Calculated properties

With PET-OMat-S (machine-learned potential), we obtain for Ir₂InB [Cmcm] (uniaxial strain ε = -1% along [010]) a total energy per atom referenced to zero strain of 1.079 meV per atom and a σ_uniaxial (tensile > 0) of -2.425 GPa.

With SevenNet-l3i5 (machine-learned potential), we obtain for Rh3Co [Pm-3m] (-0.75% uniaxial strain along [110]) a total energy per atom referenced to zero strain of 0.694 meV per atom and a σ_uniaxial (tensile > 0) of -2.257 GPa.

With DFT (LDA), we obtain for CrF₆ (chromium(VI) fluoride) [R3̄] ((112̄0) plane strained biaxially by -0.75%) a total energy per atom referenced to zero strain of 0.219 meV per atom and an avg. in-plane stress (+ = tension) of -0.462 GPa.

Calculations on BaAg₂MnS₄ [I222] (+2.25% [001]/[100] shear strain) with SevenNet-0 (machine-learned potential) (remark: doubtful: it relaxed to a cell whose proportions differ from the given one's by over 8%) yield a total energy per atom referenced to zero strain of 0.356 meV per atom and a shear stress τ of 0.219 GPa.

With GFN1-xTB (tight binding), we obtain for NbCo₂NiSi₅ [P3m1] (uniaxial strain ε = +1% along [11̄00]) a total energy per atom referenced to zero strain of 0.414 meV per atom and a σ_uniaxial (tensile > 0) of 1.039 GPa.

With SevenNet-l3i5 (machine-learned potential), we obtain for Pt₂Pd₈MgInGe₂ [I4/mmm] ((001) plane strained biaxially by +3.6%) a total energy per atom referenced to zero strain of 13.20 meV per atom and an avg. in-plane stress (+ = tension) of 3.289 GPa.

Calculations on Sc2Fe2CoAl [C2/m] (+2% biaxial strain in the (100) plane, other dimensions held) with SevenNet-l3i5 (machine-learned potential) yield a total energy per atom referenced to zero strain of 8.666 meV per atom and an avg. in-plane stress (+ = tension) of 4.534 GPa.

Calculations on Ga2CrTeO8 [Cmmm] (-2.4% biaxial strain in the (001) plane) with DFT-r2SCAN (remark: doubtful: two programs disagree under PBEsol) yield a total energy per atom referenced to zero strain of 15.71 meV per atom.